| crystal | case | method | remark | reaction energy before product desorption, relative to the separated reactants [eV] |
|---|---|---|---|---|
| amorphous HfO2 with 6.7 OH per 100 Å² of surface | reaction O-H* + HfCp(NMe2)3 → O-Hf(C5H5)(NMe2)2* + HNMe2 (HfCp(NMe2)3 = (cyclopentadienyl)tris(dimethylamido)hafnium) at a full inhibitor layer of butylamine (bound by BuNH2 + OH* → C4H10N* + H2O; 4.2 per nm²), 1.19 nm² cell | rev-vdW-DF2//r2SCAN+rVV10 | not checked against measurements; a spectator ligand has slipped on or left its metal; a surface atom is drawn up, over an unknown barrier; one patch of a glass that a learned potential made | 2.32 |